Calculated properties

* GaSc6N7 [Immm, No. 71], -0.5% (100) biaxial strain: DFT-PBEsol (remark: doubtful: the gap is so narrow that the bands may be crossed or inverted) calculated minimum direct energy gap 0.356 eV
* BaPbSn2O6 [Pmm2], at 8 GPa: DFT-PBE atomic volume 13.7 Å³ per atom
* Zn3CdS2Se2 [P3m1, No. 156]: DFT-PBE bulk modulus K 57 GPa
* aluminum tantalate [Cmmm, No. 65], -1% (100) biaxial strain: DFT-PBE lattice parameter along the a axis 6.453 Å, b 6.523 Å, lattice parameter c 2.974 Å, calculated density 7.214 g/cm3, average nearest-neighbor distance 1.946 Å, shortest Al–X distance (X in the first shell) 1.936 Å; vs observed: unstrained AlTaO4 (alumotantite, Pbcn): density = 7.47 g/cm³
* Sn2GeSi [R3m]: rev-vdW-DF2 E_f 0.08 eV atom⁻¹
* Bi3SbSe6, sheet: DFT-PBE average nearest-neighbor distance 2.872 Å, distance between the outermost atomic planes 7.025 Å, lattice parameter along the a axis 4.153 Å, b 7.207 Å, average Se-site bond length (first coordination sphere) 2.975 Å
* CoRuTaTi [P4mm, No. 99]: DFT (LDA) (remark: doubtful) E_f -0.40 eV atom⁻¹
* zirconium germanate [I-4m2, No. 119]: SevenNet-0 (machine-learned potential) elastic stiffness coefficient c44 43.14 GPa, ν_H 0.365, longitudinal acoustic velocity (polycrystalline average) 6.855 km/s, S-wave velocity of the polycrystalline material 3.156 km/s, elastic-constant Debye temperature T_D 450.1 K
* antiperovskite RhFe3N, +1% (001) biaxial strain: DFT-PBEsol atomic volume 10.9 Å³ per atom
* MoSeTe [R3m, No. 160]: GW (G₀W₀@PBE) calculated minimum direct energy gap 1.608 eV
* BiPrTe2Cl2 [P4mm, No. 99], [110] axis strained uniaxially by +0.5%: PBE+D3(BJ) (remark: doubtful: the cells may be in different spin or electronic states, so their differences needn't come from the stated change) mean transverse strain ε_trans -0.034 %
* SnTiPb2O6 [Pmm2, No. 25]: DFT-PBE (remark: doubtful: it includes the strain energy of another functional's geometry) E_f -1.87 eV atom⁻¹
* rock-salt ZrN [Fm-3m], +1.2% biaxial strain in the (001) plane: PET-MAD-S 1.6 (machine-learned potential) strain energy 5.589 meV atom⁻¹, mean in-plane normal stress in the tension-positive convention 5.912 GPa
* WS3 [Pm-3m], -2.4% biaxial strain in the (111) plane: DFT-r2SCAN mean in-plane normal stress in the tension-positive convention -3.048 GPa
* GaIn3O6 [R3, No. 146]: HSE06@PBE calculated energy gap 2.64 eV
* HfCoNiSi2 [I-4m2], +1.5% biaxial strain in the (100) plane: DFT-PBE electronic density of states near the Fermi level (within about 0.2 eV) 0.554 states/eV per atom, spin polarization ratio near the Fermi energy 11.43 %, largest local magnetic moment (spin contribution) 0.538 Bohr magnetons
* ReW [Cmmm, No. 65]: DFT-PBEsol electronic density of states near the Fermi level (within about 0.2 eV) 0.851 states/eV per atom, mean magnitude of the group velocity on the Fermi surface 6.815 10⁵ m/s
* GaIn4SbAs4 [I-4m2, No. 119]: PET-OMAD-S (machine-learned potential) G_VRH 24.03 GPa, polycrystalline Young's modulus (Hill) 62.51 GPa, elastic stiffness coefficient c11 89.23 GPa, elastic stiffness coefficient c12 25.90 GPa, elastic stiffness coefficient c13 42.03 GPa, elastic stiffness coefficient c33 71.76 GPa
* GeBiSbTe4 [I-4m2, No. 119]: DFT-PBE atomic volume 33.1 Å³ per atom
* In8Te2Se3S3 [P3m1, No. 156]: PBE+D3(BJ) average nearest-neighbor distance 2.665 Å, lattice parameter along the a axis 4.058 Å, lattice parameter c 33.03 Å, mean bond length between the In site and its 4 nearest neighbours 2.698 Å
* VGaS4 [Cmcm, No. 63], +0.8% (001) biaxial strain: DFT-PBEsol strain energy 0.760 meV atom⁻¹, mean in-plane normal stress in the tension-positive convention 0.794 GPa
* nickel oxide [R-3m, No. 166]: DFT-PBEsol lattice parameter along the a axis 2.925 Å, lattice parameter c 7.077 Å, calculated density 7.098 g/cm3, average nearest-neighbor distance 2.060 Å; vs observed: a = 4.18 Å (NaCl type, rhombohedrally distorted), density = 6.79 g/cm³ (trigonal, 296 K, X-ray density)
* HfSi6C4Ge3 [R3m]: DFT (LDA) atomic volume 14.2 Å³ per atom
* MoZrN2 [R-3m, No. 166]: PET-OMat-S (machine-learned potential) (remark: without LO-TO splitting) highest-frequency Γ mode without LO–TO splitting 550 cm-1